First-principles data

tistarite (dititanium trioxide), (0001) face, 6.9 Å thin film
functional: MACE-MPA-0 (machine-learned potential)
surface energy γ: 1.18 J m⁻²